First-principles data

P2RbS7V in No. 5, Br substitutional on S (site 2 of 4), 1 in 28
functional: HISS
total spin magnetic moment of the cell: 9 μB
largest local spin magnetic moment μ_spin: 2.528 μB

As2Ga3InSb2 in No. 42
functional: GGA-PBEsol
mass per unit volume: 5.530 g/cm3
average nearest-neighbor distance: 2.544 Å
unit-cell parameter a: 8.463 Å
lattice parameter b: 8.494 Å
cell parameter along the c axis: 11.99 Å
average distance from Ga to its 4 nearest neighbors: 2.562 Å

GaAl2BP4 in Amm2, Zn substituting for Al, 1 in 8
functional: GGA-PBEsol
theoretical widest band gap in the vicinity of the Fermi level: 0.671 eV
theoretical ε(lowest unoccupied) − ε(highest occupied): 0.000 eV

Ti6CN in P-31c, neutral C vacancy, 48-atom cell, from the pure elements
functional: optPBE-vdW
remark: doubtful: it includes the strain energy of another functional's geometry
formation energy: 1.97 eV

GaHRbSb (11-20) surface in No. 156, 10.9 Å film
functional: HSE06 hybrid DFT
film thickness (nucleus to nucleus): 11.17 Å
closest atom–atom distance: 1.594 Å

Mg-Pd-Au-Zn compound MgPdAuZn in No. 216
functional: DFT-LDA
theoretical energy band gap: 0.00 eV

Hf4S3SeTe4 in No. 8
functional: r2SCAN+D3(BJ)
mean atomic volume: 27.0 Å³ per atom

Ga7AlSe8 (gallium aluminum selenide) in No. 156
functional: r2SCAN+D3(BJ)
theoretical widest band gap in the vicinity of the Fermi level: 1.427 eV
theoretical ε(lowest unoccupied) − ε(highest occupied): 1.427 eV

Ba2ScO4 (barium scandium oxide) in No. 139
functional: OFR2
remark: doubtful: it includes the strain energy of another functional's geometry
formation energy from the elements: -2.89 eV atom⁻¹

Zr2NiSi3 (zirconium nickel silicide) in No. 69
functional: r2SCAN+SOC
density of states within about 0.4 eV of the Fermi energy: 0.260 states/eV per atom

Pd5Au4Ag2 in P-1, (010) surface, 9.6 Å film
functional: HSEsol
theoretical energy band gap: 0.00 eV

AsCdPPb (010) surface in No. 9, 8.6 Å film
functional: r2SCAN meta-GGA
theoretical energy band gap: 0.66 eV

CaYO4 in Cm, (010) surface, 5.6 Å film
functional: DFT-LDA
theoretical energy band gap: 0.00 eV

ScBr3 (scandium bromide), Se substitutional on Br in a sheet, 4.17% Se
functional: GGA-PBEsol
ionization potential (IP): 6.77 eV

La2PtPd in R-3m, (11-20) surface, 8.4 Å film
functional: HSE06 hybrid DFT
density of states within about 0.2 eV of the Fermi energy: 0.550 states/eV per atom

Hf-Fe-In compound Hf2FeIn in No. 123, (110)-oriented surface, 10.7 Å film
functional: HISS
work function Φ: 4.36 eV